{"compound": "β-Si3N4", "space_group": "P6_3/m", "system": "C interstitial defect (C_i), total magnetic moment 1 μB for q = +1 and 2 μB for q = 0, metastable configuration at q = 0", "method": "DFT (r2SCAN)", "mass-weighted displacement ΔQ between the charge states (+1/0) [amu^½ Å]": 3.51, "largest displacement of an atom between the charge states (+1/0) [Å]": 0.56}
{"compound": "monoclinic HfO2", "system": "Re on the Hf site (Re_Hf), total magnetic moment 3 μB for q = -2 and 2 μB for q = -3, metastable configuration at q = -3", "method": "DD-r²SCAN", "remark": "one charge is never the lowest (negative U); the spin is unsure", "mass-weighted displacement ΔQ between the charge states (-2/-3) [amu^½ Å]": 3.22, "largest displacement of an atom between the charge states (-2/-3) [Å]": 0.18}